Computed values

Q: What does HISS + transition-state theory with a kT/h prefactor give for vacant O site near the boundary between Al₂O₃ and GaN(0001) (2.7 Å into the amorphous Al2O3 from interface 1, the Ga face, (0001), of GaN against Al2O3, total charge +2, reaction: H in the O vacancy + H on a nearby anion → the vacancy + H2) (remark: one path at one site in one model; not checked against measurements)?
A: The log10 of the zero-point-energy-corrected forward reaction frequency in Hz (s⁻¹) at 125 °C is 10.3, the log10 of the zero-point-energy-corrected forward reaction frequency in Hz (s⁻¹) at 400 °C is 11.6, the log10 of the reverse-reaction rate per second with zero-point vibrational energy correction, 125 °C is 2.8 and the log10 of the reverse-reaction rate per second with zero-point vibrational energy correction, 400 °C is 7.2.

Task: estimate the r2SCAN with HSE06 band edges result for Cu on Nb's site in ferroelectric LiNbO3 in R3c (in the growth that favours it most, with chemical potentials relative to the elements of -0.47 eV for Cu and -7.72 eV for Nb) (remark: not checked against measurements).
Answer: E_f(q = -3, E_F = E_VBM) 10.33 eV, E_f(q = -4, E_F = E_VBM) 14.18 eV and E_form (E_F at midgap) 2.65 eV

Task: estimate the PBEsol result for perovskite BaTiO₃:Nd,Al (2 Nd_Ba + 2 Al_Ti per 8 f.u.) (single SQS realization, lattice and atoms fully relaxed at zero pressure, Cm, axes a_pc ≤ b_pc ≤ c_pc) (remark: the same calculation in PBEsol on the r2SCAN+rVV10 structure missed its lab check).
Answer: clamped-ion permittivity ε_∞,a 5.97, ε_∞ (E ∥ b) 5.81 and clamped-ion dielectric constant in the c direction 5.81

Task: estimate the optB88-vdW//rev-vdW-DF2 result for the reaction Rh(MeCp)(chd)* + O* → Rh(chd)* + cyclo[C(CH3)(O)CHCHCHCH]* on Rh(100) (chd: 1,3-cyclohexadiene) (remark: this method puts whole depositions too far uphill; an adsorbed state has a lower form, perhaps behind a barrier).
Answer: surface reaction energy ΔE, each adsorbate in its own cell -2.21 eV

Task: estimate the ωB97M-V/SMD//B3LYP-D4 result for Si–N bond cleavage by aqueous HF₂⁻ in the silicon nitride cluster model Si(OH)₃-NHSi(NH₂)₃ (3 extra explicit H2O, [etchant] = 1 M, associative pathway) (remark: this method missed its lab check; the change with temperature is unreliable; ωB97M-V's Si-N barriers are far below those from measured etch rates).
Answer: Gibbs free energy of activation ΔG‡ at 80 °C for the greatest climb from the reactants or any previously reached minimum 64.4 kJ/mol and log10 k (Eyring, per bond, k in s⁻¹, 80 °C, 1 M etchant) 3.3

Task: estimate the r2SCAN on HSE06 geometries result for the Sc(Hf)–Lu(Hf) complex in baddeleyite-type hafnium dioxide (charge -1, spin 1/2, about C1 symmetry, nucleus: O with 3 Hf at 2.04 to 2.19 Å, 2.71 Å from the atom with the most spin) (remark: this charge is never the stable one; in a test radical the isotropic part was over 25% off the all-electron value).
Answer: isotropic part of the ¹⁷O hyperfine tensor -13.5 MHz and uniaxial hyperfine constant b of the oxygen-17 nucleus (A∥ = a + 2b) -11.0 MHz

Task: estimate the r²SCAN result for a Si dangling bond (backed by one Ge, one O and one Si) with Sb in place of the Si near the interface of SiO2 on Si0.5Ge0.5(001) strained to Si (z = 0.7 Å into Si₀.₅Ge₀.₅, with z = 0 at interface 2) (remark: one site in one model; not checked against measurements).
Answer: passivation reaction energy (negative if exothermic) exchanging atoms with rhombohedral Sb and Si (Fermi level at mid-gap of Si0.5Ge0.5) 0.29 eV

Task: estimate the ωB97X-D3(BJ) result for the homogeneous gas reaction IrCl₃ + SiCl₂ → Ir(SiCl₃)Cl₂ (bond insertion).
Answer: distance between the Ir and Cl atoms of the reacting bond in the first reactant 2.18 Å, BO_Mayer(Ir–Cl) of the reacting bond in reactant 1 1.14 and atomic charge of Ir in the first reactant from Hirshfeld population analysis 0.28 e